Computed values

HSE06 hybrid DFT predicts that cubic TiGa7 in Fm-3m (+0.5% equibiaxial strain in (001)) has a density of states N(E) averaged over approximately EF ± 0.2 eV of 0.486 states/eV per atom, a ΔE vs. the undeformed cell of 0.282 meV per atom and an average in-plane stress (tensile positive) of 0.516 GPa.